Simulation summary

Within r2SCAN+rVV10//rev-vdW-DF2, the reaction COH* → OH* + C* on Ru(10-11) (remark: not checked against measurements) is found to have a ΔE of reaction with adsorbates at infinite separation of -0.98 eV.